Formula & Symmetry & Case & Functional & Remark & Result \\
\hline
CsAgAu2Se2 & C2/m & - & DFT (PBEsol) & - & volume 30.6 Å³ per atom \\
W4S5Se3 & Pm & - & optB88-vdW & doubtful: it includes the strain energy of another functional's geometry & formation energy -0.74 eV per atom \\
monoclinic Sr2SnO2SeS & No. 8 & biaxially strained by +1% in the (100) plane & TASK & - & computed band gap 3.31 eV \\
ε-Au3In & - & +1.5% equibiaxial strain in (001), other strain components zero & HSE06 hybrid DFT & - & density of states within about 0.2 eV of the Fermi level 0.275 states/eV per atom; mean in-plane stress, positive in tension 3.767 GPa \\
Rb2CdI3Cl & Immm & - & r2SCAN+D3(BJ) & - & formation energy -1.60 eV per atom \\
orthorhombic cesium gold arsenide Cs2AuAs & No. 63 & pressure: 2 GPa & HISS+SOC & - & computed smallest direct gap 1.503 eV \\
Sr3AlO & Pm-3m & - & HSE06 hybrid DFT & - & lowest optical phonon at the zone centre (negative if imaginary) 84.50 cm⁻¹ \\
rhombohedral Ba2SrAs2O8 & No. 166 & - & r2SCAN+D3(BJ) & doubtful: it includes the strain energy of another functional's geometry & formation energy -2.56 eV per atom \\
tetragonal lithium gallium selenide LiGaSe2 & No. 122 & - & r2SCAN+D3(BJ)-ATM & - & mean electron effective mass 0.28 electron masses \\
tetragonal gold indium aluminum telluride AuIn4AlTe8 & No. 111 & at the lattice parameters of AgIn4AlTe8 & HSE06 hybrid DFT & - & computed band gap 1.02 eV \\
monoclinic Au2AgZn intermetallic & No. 12 & - & HSE06 hybrid DFT & - & lowest optical phonon at the zone centre (negative if imaginary) 66.76 cm⁻¹ \\
triclinic Cs3RbAs4H4 & No. 1 & - & HSE06 hybrid DFT & - & density 3.664 g/cm³; mean distance to the nearest neighbour 2.048 Å; lattice constant a 6.777 Å; lattice constant b 7.615 Å; lattice constant c 7.629 Å; mean distance from Cs to its 3 nearest neighbours 3.098 Å \\
orthorhombic LiSb3O4Cl2 & No. 38 & biaxially strained by +1% in the (100) plane & r2SCAN+rVV10 & - & energy relative to the unstrained cell 1.523 meV/atom; mean in-plane stress, positive in tension 1.479 GPa \\
monoclinic copper gallium iodide CuGaI4 & No. 5 & - & HSE06 hybrid DFT & - & lattice constant a 9.248 Å; lattice constant b 11.33 Å; lattice constant c 6.539 Å; density 4.395 g/cm³; mean distance to the nearest neighbour 2.587 Å; mean distance from Ga to its 4 nearest neighbours 2.576 Å \\
cubic tin nitride SnN2 & No. 205 & - & PET-MAD-S 1.6 (machine-learned potential) & - & mean lattice thermal conductivity at 300 K 46.84 W/(m K); mean lattice thermal conductivity at 300 K with a single isotope of each element 55.88 W/(m K) \\
VMnCd & I4mm & - & MACE-MPA-0 (machine-learned potential) & - & bulk modulus 95 GPa \\